Calculated properties

crystal & space group & system & method & energy relative to the unstrained cell [meV/atom] & mean in-plane stress, positive in tension [GPa] \\
\hline
rhombohedral Zn₄CdSe₅ & R3m & (0001) in-plane biaxial strain of -1.5% & PBEsol & 3.908 & -1.811 \\